Computed values

[r²SCAN] Nb12IrGa3 (Pmmm): DOS at the Fermi level = 0.96 per eV per atom
[r²SCAN] ScMnIn5 (P4/mmm, tetragonal): DOS at the Fermi level = 0.41 per eV per atom
[r2SCAN+rVV10] Ba2CuAuSb2 (P-6m2): DOS at the Fermi level = 0.047 per eV per atom
[r²SCAN] Y3Pt4Si4 (Immm, orthorhombic): DOS at the Fermi level = 0.57 per eV per atom
[r²SCAN] Ni2Pd3Cu (P4/mmm, tetragonal): DOS at the Fermi level = 1.15 per eV per atom
[r²SCAN] Ni2Pt6Sn (C2/m): DOS at the Fermi level = 0.80 per eV per atom
[r2SCAN+U] BaCr3(BO3)4 (R32, rhombohedral): DOS at the Fermi level = 0.41 per eV per atom
[r²SCAN] Sc6GaP2S3 (C2/m, monoclinic): DOS at the Fermi level = 0.27 per eV per atom
[r²SCAN] CsCl-type LaZn: DOS at the Fermi level = 0.98 per eV per atom
[r²SCAN] hexagonal ScRuSi: DOS at the Fermi level = 0.21 per eV per atom
[r²SCAN] Zr3Co2PtAl3 (P-62m, hexagonal): DOS at the Fermi level = 0.50 per eV per atom
[r2SCAN+rVV10] BaLaPt2Sb2 (P-3m1, trigonal): DOS at the Fermi level = 0.26 per eV per atom
[r²SCAN] ThOs2B2 (Fddd, orthorhombic): DOS at the Fermi level = 0.27 per eV per atom
[r²SCAN] Sc6Ni5Al (Cmmm, orthorhombic): DOS at the Fermi level = 0.70 per eV per atom
[r²SCAN] TiCrNi14 (P4/mmm): DOS at the Fermi level = 1.17 per eV per atom
[r²SCAN] Sc4SiTe2Se (P2/m, monoclinic): DOS at the Fermi level = 0.47 per eV per atom